ωB97M-V//ωB97X-D3(BJ) run on gas-phase reaction e + CrO₂H₂ → CrO₂H⁺ + H + 2e with rearrangement of the fragment ion (remark: not checked against measurements; unsure, as CCSD(T) disagrees; the double hybrid and the other functionals disagree) finished: minimum energy thermochemically required for the reaction at 0 K = 9.16 eV
PBE0-D3(BJ)//ωB97X-D3(BJ) run on the gas-phase dissociative ionization e⁻ + SiPhCl2 → SiCl2⁺ + Ph + 2 e⁻ (remark: not checked against measurements) finished: minimum energy thermochemically required for the reaction at 0 K = 12.04 eV
r2SCAN-D4//ωB97X-D3(BJ) run on gas-phase dissociative electron attachment e⁻ + SiH2(iBu) → SiH(iBu)⁻ + H (remark: not checked against measurements) finished: minimum energy thermochemically required for the reaction at 0 K = 2.05 eV
r2SCAN-D4//ωB97X-D3(BJ) run on gas-phase ion-pair formation e⁻ + SiF2(OiPr) → SiF(OiPr)⁺ + F⁻ + e⁻ (remark: not checked against measurements) finished: minimum energy thermochemically required for the reaction at 0 K = 10.36 eV